DFT results

Li3Y(BO3)2 [P21/c] was studied in r²SCAN, where its [10−1] hole mass equals 2.2 m₀, its hole effective mass along [010] equals 6.2 m₀ and its hole effective mass at 10° from [101] equals 9.2 m₀.
CsPuO2(CO3) [No. 194] was studied in r²SCAN+U, where its E_hull equals 0.0 meV per atom and its calculated density equals 5.73 g cm⁻³.
HfPd8Sn2 [No. 12] was studied in r²SCAN, where its bare plasma frequency ωpl equals 3.48 eV, its rms Fermi velocity ⟨v_F²⟩^(1/2) equals 4.04 ×10⁵ m/s, its ρ·λ equals 18.1 ×10⁻¹⁶ Ω m², its smallest principal plasma frequency equals 3.12 eV, its max. plasma freq. equals 3.75 eV and its product of resistivity and electron mean free path along the most favourable axis equals 15.1 ×10⁻¹⁶ Ω m².
Within r²SCAN+rVV10, LaIrI [P-3m1] is found to have a magnitude of the I quadrupole coupling constant of 49.7 MHz and a highest zero-field quadrupole resonance frequency of the I nuclei of 14.9 MHz.
Mg2RhAg2 [Cmmm] was studied in r²SCAN, where its maximum ρλ over the transport axes equals 14.5 ×10⁻¹⁶ Ω m².
Within r²SCAN+rVV10, Y6SnGe2Se3 [No. 12] is found to have a Fermi-level DOS including spin-orbit effects of 0.17 per eV per atom.
TaVAl2 [No. 123] was studied in r²SCAN, where its total magnetic moment per atom equals 0.00 μ_B/atom.
Within r²SCAN+rVV10, La3BiTe2 [No. 164] is found to have an ε1 at 633 nm of 5.9 and an imaginary relative permittivity (2nk) at 633 nm of 6.3.
Within r²SCAN+rVV10, La8GeTe4S3 [R-3m] is found to have an ε1 at 633 nm of 2.1 and an imaginary relative permittivity (2nk) at 633 nm of 4.0.
Ni5Pt2 [No. 12] was studied in r²SCAN, where its avg. Bader vol. (Ni) equals 10.3 Å³ and its avg. Bader vol. (Pt) equals 16.4 Å³.
Within r²SCAN+U, LaW9O28 [No. 183] is found to have a number of electrons in occupied 5d states per La atom of 1.2, an occupied La 5d band center relative to the Fermi level of -4.10 eV, a number of electrons in occupied 4f states per La atom of 0.4, an occupied La 4f band center relative to the Fermi level of -2.29 eV, a number of electrons in occupied 5d states per W atom of 3.0 and an occupied W 5d band center relative to the Fermi level of -6.82 eV.
Within r²SCAN, Sc3ZrC2Se2 [P3m1] is found to have a luminous transmittance of a 10 nm thick film of 33 %, a hyperbolic bandwidth of 0.63 eV and an avg. Im ε_inter for λ from 800 to 2500 nm of 3.0.